DFT results

A neutral Zr monovacancy (VZr) (site 1 of 2) in Zr2Hf3S3Se7 (P3m1) (relative to the pure elements, supercell of 45 atoms) was studied in rVV10 (remark: doubtful), where its formation energy E_f equals 6.94 eV.

A neutral Zn-on-Cd antisite defect (ZnCd) in ZnCdO2 (P3m1) (relative to the pure elements, supercell of 36 atoms) was studied in LDA (remark: doubtful: it includes the strain energy of another functional's geometry), where its formation energy E_f equals -1.04 eV.

The neutral Hf self-interstitial (Hf_i) in ZrHf4C5 (C2/m) (relative to the pure elements, supercell of 30 atoms) was studied in r2SCAN, where its formation energy E_f equals 10.45 eV.

Neutral H at an interstitial site (H_i) in ferroelectric lithium metaniobate (R3c) (relative to the pure elements, supercell of 40 atoms) was studied in LDA (remark: doubtful: it includes the strain energy of another functional's geometry), where its formation energy E_f equals 0.41 eV.

A neutral Te monovacancy (VTe) in magnesium telluride (Fm-3m) (Te-rich environment, 54 atoms per supercell) was studied in PET-MAD-S 1.6 (machine-learned potential), where its formation energy E_f equals 2.43 eV.

A neutral Ru monovacancy (VRu) (next to 1 Ge, 6 Ru and 6 Si) in Ru4GeSi3 (R3) (relative to the pure elements, supercell of 32 atoms) was studied in PBEsol, where its formation energy E_f equals 1.57 eV.

Within r2SCAN, a neutral Ti vacancy (site 1 of 4) in Ti3CN2 (C2/m) (36-atom cell, from the pure elements) is found to have a formation energy E_f of 4.14 eV.

Within PBE, a neutral Sr monovacancy (VSr) in NbTiSr2O6 (I4/m) (relative to the pure elements, supercell of 30 atoms) is found to have a formation energy E_f of 3.18 eV.